Computed values

Calculations on HF_ads → F_ads + H_ads on θ-CuAl₂(001), Al-terminated with harmonic transition-state theory on optB88-vdW//rev-vdW-DF2 (remark: the same calculation in rev-vdW-DF2 missed its lab check on barriers; the saddle is mainly another motion than the bond's breaking) yield a log10 of the forward rate constant in s⁻¹ at 200 °C of 12.4, a log10 of the forward rate constant in s⁻¹ at 300 °C of 12.5, a log10 of the forward rate constant in s⁻¹ at 400 °C of 12.6, a log₁₀(k_−1/s⁻¹), reverse step, per site with θ = 1 for each reacting adsorbate, T = 300 °C of -3.2 and a log10 of the reactive sticking coefficient at 300 °C of -0.3.
With RPBE, we obtain for Sc in bcc Mo at the Σ = 3 symmetric tilt boundary, GB plane (111), rotation axis [11̄0] (area per solute atom of 0.69 nm²) (remark: the same calculation in r2SCAN missed its lab check) an E_seg,min (from a bulk Mo substitutional site, negative if bound) of -0.41 eV.
With ωB97M-V//r²SCAN+rVV10, we obtain for SiF₄ on β-Si₃N₄(0001) with 6.0 F and 6.0 NH per nm² (molecular adsorption, coverage 0.67 nm⁻²) (remark: not checked against measurements) an adsorption energy (negative if bound) of -0.34 eV.
With r²SCAN+rVV10, we obtain for the reaction [C4H9S]* + Hf(NEtMe)4 → NEtMe* + [C4H9S]Hf(NEtMe)3 (Hf(NEtMe)4 = tetrakis(ethylmethylamido)hafnium) at a full inhibitor layer of butanethiol (bound by BuSH + OH* → C4H9S* + H2O; 3.3 per nm²), less one molecule per cell, on amorphous HfO₂ with 6.7×10¹⁴ OH/cm² (surface cell area 1.19 nm²) (remark: an unconfirmed saddle; one patch of a glass that a learned potential made) a partial charge of the reacting S atom at the transition state from Bader analysis of -0.71 e and a partial charge of the reacting N atom at the transition state from Bader analysis of -1.25 e.
Calculations on the coincidence interface of tetragonal WSi2(110) with Ta-terminated WC-type TaN(0001) (4:9 heterointerface supercell, azimuthal angle 0.2°, misfit strain of 3.1% and 2.3% accommodated in TaN) with DFT-r2SCAN (remark: not checked against measurements; an idealized interface) yield a work of separation between the interfacial WSi₂ layer and the rest of the WSi₂ of 4.04 J/m2.
Calculations on subsurface H interstitial at the Sc-terminated ScSi(010) surface (axes c < a < b, 1.7 H atoms/nm², most stable site 2.15 to 4.3 Å deep) with BEEF-vdW on rescaled rev-vdW-DF2 geometries (remark: the same calculation in rev-vdW-DF2 missed its lab check on pure metals) yield an absorption energy per H atom with respect to H₂ gas (negative when exothermic) of -0.03 eV and a relative energy (on-surface hydrogen taken as zero) of 0.22 eV.
With LAK on r²SCAN geometries, we obtain for an O atom (bonded to 2 In and 1 Ga; 3.09 Å from the defect) at interstitial H (charge +1; as a hydroxyl; nearest metals Zn at 2.6 Å, Ga at 2.6 Å, Zn at 2.7 Å, In at 2.8 Å and In at 3.2 Å) in a-InGaZnO₄ (cooling rate 3 K/ps) (remark: such values missed their lab check; a learned potential made the glass; includes a lasting rearrangement of the glass) a C_Q(¹⁷O) of 4.47 MHz.
With CCSD(T)//ωB97X-D3(BJ), we obtain for the reaction BiI₂(g) → BiI(g) + I(g) (remark: not checked against measurements) a BDE(0 K) of 1.57 eV.
With optB88-vdW//r²SCAN+rVV10, we obtain for the reaction [C8H17S]* + HfCl4 → Cl* + [C8H17S]HfCl3 at a full inhibitor layer of 1-octanethiol (bound by OctSH → C8H17S* + ½ H2; 6.1 per nm²), less one molecule per cell, on bare copper(111) (surface cell area 1.48 nm²) (remark: not checked against measurements; from a constrained structure, not a true saddle; the products lie above the transition state; the top may be a constrained point on the way into the layer) a TS energy relative to separated reactants of 0.73 eV.
Calculations on an unsaturated bond on a C atom bonded to three Si atoms, close to the interface of SiO₂ on the polar faces of 4H-SiC, model 4 (0.8 Å into the 4H-SiC from interface 2, the C face, (000-1), of 4H-SiC against SiO2, total charge 0, reaction: C• + H2 → C-H + H) with RPBE (remark: one path at one site in one model; the products have a lower arrangement; the same calculation in HSE06 missed its lab check) yield an EFS − E(DB⁰) − E(H₂, gas) of 0.92 eV.
With RPA@PBEsol//r²SCAN+rVV10, we obtain for pyridine adsorbed on Si(100)-(2×1), with one H on each dimer atom (molecular adsorption, coverage 0.85 nm⁻²) (remark: not checked against measurements) an adsorption energy (negative if bound) of -0.23 eV.
Calculations on the reaction Mo(N(CH3)2)3(NH)* + H* → Mo(N(CH3)2)2(NH)* + HN(CH3)2* on Mo/N-terminated β-Mo2N(001) with RPBE//rev-vdW-DF2 (remark: this method puts whole depositions too far uphill) yield a reaction energy relative to isolated adsorbed species, without coadsorbate interactions of 0.12 eV.
With r²SCAN+rVV10 with HSE06 band edges, we obtain for interstitial aluminum (Alᵢ) in 2H-tungsten diselenide [P6₃/mmc, #194] (atoms exchanged with reservoirs of the pure elements) (remark: a lower state may be missing; not checked against measurements) an energy of defect formation with the Fermi level at the gap centre of 2.38 eV and a favored charge state for the Fermi level at the gap center of 1 e.
Calculations on an O atom (bonded to 2 In and 1 Ga; to 2 In, 1 Ga and 1 Zn without the defect; 2.76 Å from the defect) at an O vacancy (charge 0; the missing O was bonded to 3 In and 1 Ga; nearest metals Ga at 1.8 Å, In at 2.0 Å, In at 2.4 Å, In at 2.5 Å and Ga at 3.5 Å) in amorphous mixed oxide of indium, gallium and zinc in the atomic proportions 2:1:2 with HSE06 on r²SCAN geometries (remark: such values missed their lab check; a learned potential made the glass) yield a C_Q(¹⁷O) of 3.63 MHz.
Calculations on the gas-phase reaction [Ge(OEt)2]2 → 2 Ge(OEt)2 with a collision-limit estimate on ωB97M(2)//PBE0-D3(BJ) (remark: not checked against measurements) yield a log10 of an upper bound on the high-pressure rate constant in s⁻¹ at 200 °C of 8.2, a log10 of an upper bound on the high-pressure rate constant in s⁻¹ at 300 °C of 10.2 and a log10 of an upper bound on the high-pressure rate constant in s⁻¹ at 400 °C of 11.6.
Calculations on [Cu(C₂H₇NO)(OH)(H₂O)₂]+ in aqueous media (square pyramidal, doublet, ligand bound by 1 alcohol OH and 1 amine N, protonated at coordinated alcohol O; ligand, in any protonation state: ethanolamine) with B3LYP-D4/C-PCM with no outer waters yield a length of the bond between Cu and the amine N of the ligand of 2.016 Å, a bond length from Cu to the ligand's alcohol OH of 2.093 Å, a r(Cu-OH) of 1.884 Å, a length of the shortest Cu–OH₂ bond of 2.092 Å and a maximum Cu–O distance to coordinated water of 2.329 Å.